Computed values

When the post-reaction complex for the gas-phase ligand metathesis Ga(CH3)3 + BBr3 → Ga(CH3)2Br + BBr2CH3 (singlet spin state) is calculated with PW6B95-D3(BJ)//ωB97X-D3(BJ) (remark: not checked against measurements), the ΔH(298 K) relative to separated reactants is -148.8 kJ mol⁻¹. We ran ωB97M-V//ωB97X-D3(BJ) on the gas-phase adduct of In(CH3O)2(CH3) with CH3OH preceding protonolysis to In(CH3O)3 and CH4 (singlet spin state) (remark: not checked against measurements) and found that its ΔH(298 K) relative to separated reactants is -74.4 kJ mol⁻¹.